DFT results

compound & case & functional & Ge-H distance (bond to the leaving group) [Å] & Ge-O distance (new bond) [Å] & angle between the new bond and the bond to the leaving group [degrees] \\
\hline
first intermediate in the aqueous cleavage of the Ge-H bond of GeF3-H by HF & 3 further explicit waters, etchant at 1 mol/L, associative path; at this point: adduct & B3LYP-D4/C-PCM & 1.517 & 2.061 & 88 \\